Calculated properties

[r2SCAN on HSE06 geometries] cubic BN, N monovacancy neighboring a Mg-for-B substitution, charge +1, spin 1/2, about C3v symmetry, nucleus: B with 4 N at 1.55 to 1.57 Å, 2.58 Å from the atom with the most spin, mean of 3 alike (remark: in a test radical the isotropic part was over 25% off the all-electron value): isotropic hyperfine parameter a for ¹¹B = 3.69 MHz, A_dip(¹¹B) (A∥ = A_iso + 2A_dip) = 0.76 MHz